Computed values

Crystal	Functional	Hirshfeld atomic charge of tantalum in product 1 [e]	r_O–H (new bond in product 2) [Å]	Mayer bond order of the new O-H bond in the second product	q<sub>Hirshfeld</sub>(O) in product 2 [e]
the gas-phase abstraction Ta(CH3)3Cl2 + O → Ta(CH2)(CH3)2Cl2 + OH	ωB97X-D3(BJ)	0.65	0.98	0.99	-0.17
gas-phase abstraction Ta((CH3)3CN)(N(CH3)2)3 + OH → Ta(CH3C(CH2)(CH3)N)(N(CH3)2)3 + H2O	ωB97X-D3(BJ)	0.67	0.96	1.00	-0.33